According to RPBE//rev-vdW-DF2, CHCCCC(ads) → CHCCC(ads) + C(ads) on mixed-terminated (Al/Ru) RuAl(110) (remark: not checked against measurements) has an energy change of the surface reaction, each species adsorbed on its own of -0.38 eV.

At the DFT (r2SCAN) level, an O atom (bonded to 2 In and 1 Zn; 3.94 Å from the defect) at an O vacancy (charge +2; the missing O was bonded to 1 In, 2 Ga and 1 Zn; nearest metals Zn at 2.2 Å, Ga at 2.3 Å, Ga at 2.4 Å, In at 2.5 Å and Zn at 3.4 Å) in a-InGaZnO (In:Ga:Zn = 3:1:2) (remark: not checked against measurements; a learned potential made the glass; without the cell's charged background, about 0.2 eV higher per unit of positive charge; with the core hole its sign may differ) shows an initial-state O 1s binding energy relative to the average for oxygen in the defect-free film of -0.40 eV and a defect-induced initial-state shift in the O 1s binding energy of the same atom of -0.06 eV.

According to harmonic transition-state theory on rev-vdW-DF2, the reaction Cu(P(CH3)3)(acac)* → Cu(P(CH3)3)* + acac* on Al-terminated θ-CuAl2(001) precovered with 2.7 CH3CH(CH2)CH3 per nm² (1.83 nm² cell, acac: acetylacetonate) (remark: this method missed its lab check on clean surfaces' barriers; the layer rearranges into a higher form than its reference, and a lower one may exist; the search may have missed a lower arrangement of the layer; no saddle, as the path falls straight to the products; may be too fast, as any rise to the separated fragments isn't counted) has a log10 of the probability of reaction per impinging gas molecule at 300 °C, provided the layer does not block it of 0.0.

According to r2SCAN ΔSCF on HSE06 geometries, an O atom (bonded to 3 Al at 1.72 to 1.93 Å; 4.1 Å from the defect's centre; 3.3 Å into the amorphous Al2O3 from the interface) at an O vacancy (charge 0; 2.8 Å into the amorphous Al2O3 from the interface) in a stack of Al2O3 on As-terminated In0.5Ga0.5As(001) (remark: atoms' shifts narrowly missed their lab check; one small model of the interface; the alloy is an ordered stand-in) has a change in the same atom's O 1s binding energy on introducing the defect of -0.27 eV.

According to PBEsol ΔSCF on r2SCAN+rVV10 geometries, an F atom (in F2S; bonded to S; one of 2 alike) of reacted SF4 (split into F2OS (with O from the slab, on Ir) and 2 × F (on Ir)) on Ir(111) slab with a p(2×2) array of O adatoms in threefold fcc positions (¼ monolayer) (surface concentration Γ = 0.98 nm⁻²) (remark: not checked against measurements; other products may be lower) has a ΔEB(F 1s) + Φ(adsorbate-free surface), relative to the average over 4 F bonded to S in gaseous SF4 of -2.31 eV.

According to DFT (r2SCAN), a defect pair of a substitutional C impurity at the O site and a vacancy on the O sublattice in o-hafnium oxide (Pca21) (charge +2, at a 3-fold site of O, C1 symmetry, local vibrational mode: the only one, an asymmetric O-C-Hf stretch) (remark: its lab check passed, but had no case like this) has an ω_harm of 889 cm^-1, a harmonic LVM frequency (defect carbon as ¹³C instead of ¹²C) of 864 cm^-1 and a harmonic LVM frequency with one ¹⁶O located 1.51 Å from the defect C replaced by ¹⁸O of 877 cm^-1.

At the hybrid DFT (HSE06) level, a defect pair of a substitutional Sn impurity at the Ga site and a vacancy on the Ga sublattice in α-gallium nitride (charge 0, spin 1, about Cs symmetry, nucleus: Ga with 4 N at 1.93 to 1.95 Å, 1.93 Å from the atom with the most spin, mean of 2 alike) (remark: the isotropic part lacks core polarization) shows a gallium-69 hyperfine parameter along the principal axis of weakest coupling of -51.6 MHz, a middle principal value of A(⁶⁹Ga) by magnitude of -52.7 MHz and a largest-magnitude principal value of the ⁶⁹Ga hyperfine tensor of -53.6 MHz.

According to DFT (r2SCAN), a Ga atom (bonded to 4 O; 3.29 Å from the defect) at an O vacancy holding two H (charge +2; as one H on metal and a hydroxyl; the missing O was bonded to 2 Ga and 1 Zn; nearest metals Ga at 1.7 Å, Zn at 2.0 Å, Ga at 2.5 Å, Zn at 2.9 Å and Ga at 3.1 Å) in amorphous Ga-Zn-O with Ga:Zn = 2:1 (remark: such values missed their lab check; a learned potential made the glass; includes a lasting rearrangement of the glass) has a C_Q(⁷¹Ga) of -16.1 MHz and a quadrupolar asymmetry of 0.64.

According to r2SCAN+rVV10, La-doped wurtzite ZnO with La on 4.17% of cation sites and charge-compensating vacancies on 2.08% of cation sites (no applied stress, one quasirandom Zn45La2O48 supercell, single-domain homogeneous reversal by way of the h-BN-type structure) (remark: not checked against measurements) has a ferroelectric switching barrier of 116.4 meV per formula unit, a reaction energy of polarization switching, E_final − E_initial, without dopant rearrangement of 0.2 meV per formula unit and a Ps along c (ΔP/2) of 84.9 μC/cm2.

At the r2SCAN+rVV10 level, the reaction Ge-Ge + H2S → Ge-SH + H-Ge of one molecule with one Ge-Ge bond in GeSe in non-crystalline form (at one 2.59 Å bond picked for a low transition state, with the attacked Ge bonded to 3 Se and 1 Ge, and the leaving Ge to 2 Se and 2 Ge at angles of 95°, 100° and 168° to the bond, before the molecule comes) (remark: a learned potential made the glass) shows a partial charge of the attacked germanium from Bader analysis of 0.68 e and a Bader effective charge of the departing Ge atom of 0.55 e.

According to PBEsol on HSE06 geometries, a substitutional Ir impurity at the In site in bixbyite indium oxide (Ia-3) (charge +3, spin 3/2, on the In site with 6 O at a mean 2.18 Å, about S6 symmetry, nucleus: Ir with 6 O at 1.93 Å, part of the defect and with the most spin) (remark: transition-metal guests' couplings missed their lab check; much of the isotropic part may be the PAW potential's error; the PAW potential made test molecules' isotropic parts too large; the orbital term is left out, and may be large; the isotropic part lacks core polarization) has an A_iso(¹⁹³Ir) of -36.9 MHz.

According to r2SCAN on r2SCAN+rVV10 geometries, a surface Al atom (bonded to 9 Al, and to I of the adsorbate; 0.2 Å above the adsorbate-free surface's top heavy atom; one of 2 alike) beside intact adsorbed SiH2I2 on adsorbate-free Al (111) facet (surface concentration Γ = 0.91 nm⁻²) has a ground-state Bader charge of Al of 0.43 e and a QTAIM charge of Al in the presence of the core hole, including the hole's charge of -0.92 e.

According to rev-vdW-DF2 on r2SCAN+rVV10 geometries, one NH3 molecule in a-SiO_x with x = 1.5 (simulation cell: Si44O66) (at one supercell's bottleneck, with a closest H–O contact of 2.32 Å and its centre 2.77 Å from the nearest atom of the empty host) (remark: not checked against measurements; the glass is a bond-switching model; for the intact gas, which may also react with the glass; the gas only turns or shifts at the saddle; one of the path's saddles is unconfirmed, so the barrier may be too low) has an overall permeation barrier along the optimal minimum-energy path (MEP) through the glass, referenced to the isolated gas species of 0.12 eV and a bottleneck energy of the easiest diffusion path through the glass, relative to the most stable site of 0.83 eV.

At the hybrid DFT (HSE06) level, an O atom (bonded to 3 Si at 1.75 to 1.81 Å; 2.5 Å from the defect's centre; 0.4 Å into the Si from the interface) at interstitial H (charge +1; 0.1 Å into the amorphous SiO2 from the interface) in a stack of SiO2 layer on the (110) surface of silicon (remark: one small model of the interface) shows a ground-state intrinsic atomic orbital (IAO) charge on the oxygen atom of -0.82 e.

At the ωB97M-V//r2SCAN+rVV10 level, the reaction O-Ga(NMe2)2* + H → O-Ga(NMe2)* + HNMe2 (ligand's removal by a hydrogen atom; following O-H* + Ga(NMe2)3 → O-Ga(NMe2)2* + HNMe2; the grafted Ga is bonded to one O and one OH of the surface) on α-cristobalite SiO2(101) with 4.9 single silanols per nm² (1.63 nm² cell) (remark: not checked against measurements; the saddle may be that of another motion) shows a surface reaction barrier from the adsorbed reactant, E_act of 0.16 eV, a saddle-point energy relative to the separated reactants of 0.18 eV, a barrier for the back reaction of the adsorbed products of 1.89 eV and an overall barrier height, largest energy difference between any state and a later, higher one, counting desorption of 0.94 eV.

According to DFT (r2SCAN), an In atom (bonded to 5 O; 3.76 Å from the defect) at an O vacancy holding one H (charge +1; as H on metal; the missing O was bonded to 2 In and 1 Ga; nearest metals Ga at 2.0 Å, In at 2.1 Å, In at 2.2 Å, In at 3.4 Å and In at 3.6 Å) in amorphous In-Ga-O with In:Ga = 2:1 (remark: not checked against measurements; a learned potential made the glass; includes a lasting rearrangement of the glass; without the cell's charged background, about 0.2 eV higher per unit of positive charge; with the core hole its sign may differ) has an initial-state In 1s binding energy relative to the average for indium in the defect-free film of -0.35 eV and a defect-induced initial-state shift in the In 1s binding energy of the same atom of 0.03 eV.